- Ti6Mo2N9 (Imm2), (011) surface: r2SCAN surface energy 1.18 J/m²
- (01-13)-oriented Ga16BiAs15 surface (#156): r2SCAN surface energy 0.73 J/m²
- (211)-oriented SrCaI4 surface (#19): r²SCAN+rVV10 surface energy 0.26 J/m²
- (100)-oriented Ba3SrAg8Si4S16 surface (#22): r²SCAN+rVV10 surface energy 0.50 J/m²
- (101)-oriented Y2FeSbO7 surface (#74): r²SCAN+U surface energy 1.44 J/m²
- (110)-oriented NiIrGe2 surface (#26), treated as non-magnetic: r²SCAN+rVV10 surface energy 1.78 J/m²
- (11-21)-oriented Co5Ni surface (#189): r2SCAN surface energy 2.53 J/m²
- (10-11)-oriented CuBe3AlO5 surface (#186): r²SCAN+U (remark: may be polar) surface energy 1.61 J/m²